{"formula": "Cs2Ag2Br5", "sg": "P4/mmm", "xc": "r2SCAN+rVV10", "ε2 at 3 eV excluding the intraband (Drude) term": 0.26, "ε2 at 5 eV excluding the intraband (Drude) term": 1.6}